DFT results

[r2SCAN] BaPd3Ga2 (P6/mmm): occupation n_4p per Ga atom = 2.3, occupied Ga 4p band centre relative to EF = -3.17 eV
[r2SCAN] CoMn2NZn (P4/mmm): intraband plasma frequency = 3.58 eV, square root of the mean-square Fermi velocity = 4.13 ×10⁵ m/s, product of electrical resistivity ρ and carrier mean free path λ = 17.1 ×10⁻¹⁶ Ω m², minimum plasma frequency = 3.23 eV, max. plasma freq. = 3.74 eV, resistivity × MFP along the best axis = 15.5 ×10⁻¹⁶ Ω m²